Simulation summary

Y2ScInN4 (space group I4/mmm)
functional: PET-OMAD-S (machine-learned potential)
elastic constant C44: 112.5 GPa
Poisson's ratio (Hill average): 0.228
longitudinal speed of sound in a polycrystal: 7.034 km/s
transverse speed of sound in a polycrystal: 4.178 km/s
elastic Debye temperature: 583.0 K

In4Ga2P3Sb3 (space group Pmm2)
functional: r²SCAN
remark: without LO-TO splitting
top optical phonon: 314 cm⁻¹

rock-salt SnP
functional: SG4
remark: without LO-TO splitting
top optical phonon: 150 cm⁻¹

TiRuPt (space group P6$_{3}$/mmc, No. 194)
functional: PET-OMAD-S (machine-learned potential)
energy of formation: -0.61 eV per atom

ordered Hg$_{0.5}$Zn$_{0.5}$Te (space group P$\bar{4}$m2, No. 115), +1.5% biaxial strain in the (001) plane
functional: r²SCAN
volume: 32.2 Å³ per atom

Li3BiTe4 (space group Cmmm)
functional: PBEsol
volume: 25.5 Å³ per atom

AlBiO$_{3}$ (space group C2/m, No. 12), +2% biaxial strain in the (001) plane
functional: HSE06
remark: without LO-TO splitting
top optical phonon: 654 cm⁻¹

ordered GaTeBr$_{0.5}$I$_{0.5}$ (space group Cm, No. 8), on the lattice of Al2Te2BrI
functional: HSE06+D3
mean distance to the nearest neighbour: 2.491 Å
mean distance from the Ga site to its first shell of neighbours: 2.562 Å

wurtzite ZnTe, +1.5% biaxial strain in the (10-10) plane
functional: PET-MAD-S 1.6 (machine-learned potential)
energy relative to the unstrained cell: 3.754 meV/atom
mean in-plane stress, positive in tension: 1.364 GPa

ordered Zn$_{0.5}$Cd$_{0.5}$Te (space group Pmn2$_{1}$, No. 31)
functional: SOGGA11
mean electronic relative permittivity: 6.506
long-wavelength refractive index (mean over directions): 2.551

SnHg$_{3}$Se$_{2}$Te$_{2}$ (space group Fmm2, No. 42), on the lattice of SnPb3Se2Te2
functional: HSE06
density of states within about 0.2 eV of the Fermi level: 0.169 states/eV per atom

CuAg$_{7}$P$_{4}$ (space group P$\bar{4}$3m, No. 215)
functional: PET-MAD-S 1.6 (machine-learned potential)
bulk modulus: 84 GPa

ordered Sr$_{0.5}$Ca$_{0.5}$Rh$_{2}$Sn$_{2}$ (space group Cmmm, No. 65), -1.5% uniaxial strain along [001]
functional: r²SCAN
density of states within about 0.2 eV of the Fermi level: 0.361 states/eV per atom
energy relative to the unstrained cell: 2.066 meV/atom
uniaxial stress, positive in tension: -1.973 GPa

Ti$_{2}$GeO (space group R3m, No. 160)
functional: PBEsol
energy of formation: -1.46 eV per atom

epsilon-InSe, +1.2% biaxial strain in the (0001) plane
functional: rev-vdW-DF2
volume: 30.2 Å³ per atom

Cs2PtI2Br2 (space group Pmm2)
functional: SevenNet-0 (machine-learned potential)
energy of formation: -1.21 eV per atom

Ru$_{3}$AgNi$_{2}$ (space group P3m1, No. 156)
functional: HSE06
remark: doubtful; without LO-TO splitting
top optical phonon: 290 cm⁻¹

CaIrB (space group P$\bar{6}$m2, No. 187)
functional: LDA
density of states within about 0.2 eV of the Fermi level: 0.331 states/eV per atom
mean Fermi velocity: 5.426 10⁵ m/s

SrGe2Se3 (space group P-3m1)
functional: optB88-vdW
hole mass (harmonic mean over directions): 0.319 m_e

SrCaPt3Zn (space group R3m), -0.75% uniaxial strain along [1-100]
functional: MACE-MPA-0 (machine-learned potential)
energy relative to the unstrained cell: 0.442 meV/atom
uniaxial stress, positive in tension: -0.963 GPa

Nb3IrNi2 (space group P4/mmm)
functional: HSE06
computed band gap: 0.00 eV

CrMoNi$_{8}$ (space group P4/m, No. 83)
functional: optB88-vdW
volume: 11.2 Å³ per atom

GeSi$_{2}$C$_{3}$ (space group Cm, No. 8), +2% biaxial strain in the (001) plane, other dimensions held
functional: vdW-DF2
energy relative to the unstrained cell: 11.82 meV/atom
mean in-plane stress, positive in tension: 7.606 GPa

Ca1 H4 Pt1 (space group Immm, no. 71)
functional: r²SCAN
hole mass (harmonic mean over directions): 0.767 m_e